Simulation summary

PBEsol run on tetragonal Co1 Mn2 Ni2 Pt1 in P4mm, tetragonal finished: lowest optical phonon at the zone centre (negative if imaginary) = 106.3 cm⁻¹
DD-PBE0 run on rhombohedral gold cyanide in R3m, rhombohedral finished: calculated smallest direct gap = 4.634 eV
r²SCAN run on LiNaAl2Se4 in I-42m finished: calculated band gap = 2.4 eV
PBEsol run on Co5Al3 in P3m1 finished: volume = 12 Å³ per atom
r²SCAN run on tetragonal Hg2 Se1 Te3 Zn2 in P4̄m2, tetragonal finished: median energy of the optical transitions = 3.630 eV
revTPSS run on tetragonal Cr1 Pb1 Rh2 in I4/mmm, tetragonal finished: volume = 16 Å³ per atom
TASK run on 1T-niobium ditelluride, -2.4% uniaxial strain along [11-20] finished: density of states within about 0.2 eV of the Fermi level = 0.581 states/eV per atom, mean Fermi velocity = 4.923 10⁵ m/s
HSEsol run on Zn8S3Se4Te in P4/mmm finished: calculated band gap = 0.0 eV